First-principles data

Compound; Theory; Remark; Hole barrier [eV]
Ta3Bi on amorphous HfO2; r2SCAN with HSE06 band edges; "a learned potential made the glass; doubtful"; 4.11